| Crystal | Symmetry | Case | Theory | Remark | Result |
|---|---|---|---|---|---|
| ZrGeO4 | I-4m2 | - | PBE+U | doubtful | hole mass (harmonic mean over directions) 6.022 m_e |
| HfO<sub>6</sub>SnZn<sub>2</sub> | R3 | at 4 GPa | GLLB-SC | doubtful | hole mass (harmonic mean over directions) 4.320 m_e |
| Ca<sub>4</sub>OPSb | I4mm | +1.6% biaxial strain in the (001) plane, other dimensions held | PBEsol | - | hole mass (harmonic mean over directions) 0.330 m_e; energy relative to the unstrained cell 5.248 meV/atom; mean in-plane stress, positive in tension 2.177 GPa |
| Mo3WS8 | Imm2 | - | GFN1-xTB (tight binding) | doubtful: it relaxed to a cell whose proportions differ from the given one's by over 8% | hole mass (harmonic mean over directions) 0.942 m_e; shear modulus (Hill average) 27.93 GPa; Young's modulus (Hill average) 71.82 GPa; Poisson's ratio (Hill average) 0.286 |
| Al<sub>5</sub>As<sub>3</sub>GaP<sub>3</sub> | P3m1 | - | PBEsol+D3(BJ) | - | hole mass (harmonic mean over directions) 0.297 m_e |
| O<sub>8</sub>Ti<sub>3</sub>Zr | P2 | -1.6% uniaxial strain along [001] | PBEsol | doubtful | hole mass (harmonic mean over directions) 2.245 m_e |
| ScTeCl | - | sheet, +1% uniaxial strain along a shortest lattice vector | r²SCAN | - | hole mass (harmonic mean over directions) 1.631 m_e; energy relative to the unstrained cell 0.134 meV/atom; uniaxial stress, positive in tension 0.122 N/m |
| AsS<sub>3</sub>Tl<sub>3</sub> | R3m | -2% biaxial strain in the (11-20) plane | PBEsol | - | hole mass (harmonic mean over directions) 0.519 m_e; energy relative to the unstrained cell 2.092 meV/atom; mean in-plane stress, positive in tension -0.512 GPa |
| O<sub>6</sub>RbScTi<sub>2</sub> | I-42m | at 10 GPa | r²SCAN | - | hole mass (harmonic mean over directions) 1.089 m_e |
| AlGaInP<sub>3</sub> | Cm | at 1 GPa | PBEsol+D3(BJ) | - | hole mass (harmonic mean over directions) 0.266 m_e |
| Hf<sub>3</sub>N<sub>8</sub>Sn<sub>3</sub> | R-3m | - | PBEsol | - | hole mass (harmonic mean over directions) 0.899 m_e |
| Bi<sub>2</sub>InSbTe<sub>6</sub> | - | 2D sheet | PBEsol | doubtful | hole mass (harmonic mean over directions) 0.351 m_e |
| Li<sub>2</sub>NbO<sub>6</sub>Ta | C2/c | - | PBEsol | doubtful | hole mass (harmonic mean over directions) 1.481 m_e |
| Ga2Al3As5 | I-4m2 | +1.6% biaxial strain in the (001) plane | r2SCAN+D3(BJ) | - | hole mass (harmonic mean over directions) 0.223 m_e; energy relative to the unstrained cell 4.232 meV/atom; mean in-plane stress, positive in tension 1.845 GPa |
| Ba<sub>2</sub>LaO<sub>6</sub>Ta | C2/m | - | PBEsol | doubtful | hole mass (harmonic mean over directions) 1.443 m_e |
| As<sub>2</sub>O<sub>7</sub>Zn<sub>2</sub> | C2/m | -2% biaxial strain in the (010) plane | r²SCAN | - | hole mass (harmonic mean over directions) 1.651 m_e; energy relative to the unstrained cell 5.210 meV/atom; mean in-plane stress, positive in tension -3.305 GPa |
| Mg<sub>3</sub>O<sub>7</sub>Zn<sub>4</sub> | Imm2 | +1.5% shear strain between [010] and [100] | PBEsol | - | hole mass (harmonic mean over directions) 1.191 m_e; energy relative to the unstrained cell 0.165 meV/atom; shear stress 0.288 GPa |
| GeO<sub>6</sub>Si<sub>2</sub> | C2 | +2% uniaxial strain along [001] | PBEsol | doubtful | hole mass (harmonic mean over directions) 3.785 m_e |
| Ga3Al2P4As | Cm | - | PBEsol | - | hole mass (harmonic mean over directions) 0.262 m_e |
| MgPb<sub>4</sub>SSe<sub>4</sub> | I4mm | - | PBE | - | hole mass (harmonic mean over directions) 0.276 m_e |
| O<sub>8</sub>Si<sub>3</sub>Zr | P-4m2 | - | optB88-vdW | - | hole mass (harmonic mean over directions) 1.832 m_e |
| Sc2Ga3BN6 | Cm | - | PBE | - | hole mass (harmonic mean over directions) 0.666 m_e |
| CaHgMg<sub>2</sub>O<sub>4</sub> | R3m | - | PBE+D3(BJ) | - | hole mass (harmonic mean over directions) 1.407 m_e |
| K<sub>3</sub>O<sub>8</sub>Ta | I-42m | +1.5% biaxial strain in the (001) plane | r2SCAN+D3(BJ)-ATM | - | hole mass (harmonic mean over directions) 3.983 m_e; energy relative to the unstrained cell 2.205 meV/atom; mean in-plane stress, positive in tension 1.544 GPa |